First-principles data

At the DFT-HSE06 level, Ti2CO (space group P-3m1) (on the lattice of Ti2CN) shows a mean density of states in a window of roughly ±0.4 eV centred on EF of 0.381 states/eV per atom.

According to HSE12, GaAl5N5P (space group #156) has a mean density of states in a window of roughly ±0.4 eV centred on EF of 0.055 states/eV per atom.

At the DFT-HSE06 level, Ti2CN (space group #156) shows a mean density of states in a window of roughly ±0.4 eV centred on EF of 0.232 states/eV per atom.

According to DFT-PBEsol, Pt2Pd2Ag (space group #12) has a mean density of states in a window of roughly ±0.4 eV centred on EF of 1.383 states/eV per atom and a frequency of the highest optical mode at Γ in the computed cell of 218.4 cm^-1.

At the LDA (VWN) level, Pd6CuAu2Zn3 (space group #65) shows a mean density of states in a window of roughly ±0.4 eV centred on EF of 0.295 states/eV per atom.

According to HISS, FeCo2InGa3 (space group #12) has a mean density of states in a window of roughly ±0.4 eV centred on EF of 0.216 states/eV per atom, a spin polarization near the Fermi level of 2.33 % and a maximum site-projected spin moment of 2.792 Bohr magnetons.

At the DFT-HSE06 level, SrNiSi2 (space group #12) shows a mean density of states in a window of roughly ±0.4 eV centred on EF of 0.255 states/eV per atom.

According to DFT-r2SCAN, In3GaSb2As6 (space group P3m1) has a mean density of states in a window of roughly ±0.4 eV centred on EF of 0.157 states/eV per atom.

According to DFT (LDA), Ti3Mo3C4N2 (space group #99) (fixed Ti3Ta3C4N2 cell) has a mean density of states in a window of roughly ±0.4 eV centred on EF of 0.512 states/eV per atom.

At the LDA (VWN) level, Ta3W6NbNi2 (space group #71) shows a mean density of states in a window of roughly ±0.4 eV centred on EF of 0.839 states/eV per atom.

According to DFT-PBEsol, GeSe2 (space group #164) (remark: doubtful) has a mean density of states in a window of roughly ±0.4 eV centred on EF of 0.348 states/eV per atom.

According to DFT-r2SCAN, Y10PN (space group #10) has a mean density of states in a window of roughly ±0.4 eV centred on EF of 1.183 states/eV per atom.